formula, space group, case, method, result
ZrMnGe2, P4/nmm, -, PET-OMat-S (machine-learned potential), C44 91.66 GPa; Hill-averaged Poisson ratio 0.231; polycrystalline longitudinal elastic wave velocity v_l 5.426 km/s; transverse wave speed c_T in a polycrystalline solid 3.209 km/s; elastic Debye temperature θ_D 413.4 K
ScPdAuZn, F-43m, "neutral Au-on-Pd antisite, 32-atom cell", r2SCAN+SOC, DOS within ~0.4 eV of E_F 0.446 states/eV per atom
Zr6FeGaSn, P-6, -, PET-OMat-S (machine-learned potential), transverse wave speed c_T in a polycrystalline solid 2.614 km/s; elastic Debye temperature θ_D 316.4 K
RhAl8, I4/mmm, -, r2SCAN+SOC, theoretical bandgap 0.00 eV